Calculated properties

According to r2SCAN+rVV10, N* on Co(0001) with 1 ML H* in fcc hollows (coverage 1.19 per nm²) (remark: not checked against measurements; at best metastable, as a reacted form is lower in r2SCAN+rVV10) has an energy of adsorption, negative when adsorption is favorable of -3.43 eV and an Ead referenced to 0.5 N2 of 1.37 eV.

According to ωB97X-D3(BJ), the PtCl2(CO)2 + CH3CH2OH → Pt(CH3CH2O)Cl(CO)2 + HCl protolysis transition state in the gas phase (singlet path) has a r(Pt–Cl) for the bond being broken of 2.71 Å, a MBO(Pt–Cl) for the breaking bond of 0.41, a r(H–O) for the bond being broken of 0.99 Å, a MBO(H–O) for the breaking bond of 0.84, a length of the developing platinum–oxygen bond of 2.29 Å and a Mayer bond order of the developing platinum–oxygen bond of 0.28.